Simulation summary

At the optB88-vdW level, a neutral vacancy on the Si sublattice (site 1 of 4) in CSi7 (P-4m2, No. 115) (carbon-rich, 32 atoms/cell) (remark: doubtful: it includes the strain energy of another functional's geometry) shows a defect formation energy of 2.87 eV. According to DFT-r2SCAN, a neutral Sb interstitial in Ga4BAs3Sb2 (Cm) (30-atom cell) has a largest shift of a host atom of 1.420 Å. At the r2SCAN+SOC level, Zn at the Hf position in hafnium disilicide (HfSi2) (C2/c, No. 15) (substitution level 1/10) (remark: doubtful: it includes the strain energy of another functional's geometry) shows a substitution energy of 3.95 eV. According to DFT-r2SCAN, Al at the Zn position (site 1 of 2) in Cd2Hg3Zn3S8 (P-4, No. 81) (substitution level 1/6) has a substitution energy of -0.16 eV.